| Compound | Space group | System | Functional | Remark | Result |
|---|---|---|---|---|---|
| orthorhombic ordered Ta<sub>0.5</sub>Nb<sub>0.5</sub>O<sub>2</sub> | Pmmm | uniaxial strain ε = -2.4% along [010] | r2SCAN meta-GGA | doubtful | strain energy 10.10 meV/atom |
| GeSi2 | Imma | - | DFT-LDA | - | m<sub>h</sub>* (harmonic average over directions) 0.181 m_e |
| trigonal HfPtS<sub>4</sub> | P3m1 | at the lattice parameters of HfSnS<sub>4</sub> | r2SCAN+D3(BJ) | - | mean nearest-neighbour distance 2.477 Å; mean distance d<sub>avg</sub> of the 6 nearest atoms from the Pt site 2.413 Å |
| Sc4YAl2N7 | R3m | - | PET-OMat-S+D3(BJ) (machine-learned potential) | - | heat of formation -1.80 eV per atom |
| tetragonal Fe<sub>2</sub>MnNi<sub>2</sub> | I4mm | - | rSCAN | - | magnetic moment per atom 1.96 μB/atom |
| InGaAsSb | Pmm2 | +1.5% biaxial strain in the (010) plane | DFT (PBEsol) | - | strain energy 4.016 meV/atom; average in-plane normal stress (+ tensile, − compressive) 1.534 GPa |
| β-MgPd<sub>3</sub> | Pm-3m | - | DFT (PBEsol) | - | atomic volume 14.9 Å3/atom |
| orthorhombic ordered SnS<sub>0.5</sub>Se<sub>0.5</sub> | Pmn2<sub>1</sub> | - | rev-vdW-DF2 | - | unit-cell edge length a 4.112 Å; b 11.52 Å; c-axis lattice parameter 4.404 Å; theoretical density 5.550 g cm⁻³; mean nearest-neighbour distance 2.713 Å; minimum first-shell coordination distance d<sub>min</sub> of S 2.637 Å |
| rhombohedral ordered In<sub>0.75</sub>Al<sub>0.25</sub>Sb | R3m | +3% (0001) biaxial strain | revPBE | doubtful: so small a gap may close between the k-points | calculated energy band gap 0.08 eV |
| trigonal SnSSe | P-3m1 | -2.4% biaxial (0001) strain at constant perpendicular cell length | GW (G₀W₀@PBEsol) | - | calculated lowest direct bandgap 1.636 eV |
| orthorhombic TiAl<sub>2</sub> | Cmmm | uniaxial strain ε = +1.2% along [100] | WC | - | D(E) averaged from about 0.2 eV below to about 0.2 eV above E<sub>F</sub> 0.461 states/eV per atom |
| monoclinic AuAgIn<sub>2</sub>Sn<sub>6</sub> | C2 | - | PET-OMat-S (machine-learned potential) | without LO-TO splitting | ω<sub>max</sub>(Γ) 139 cm⁻¹ |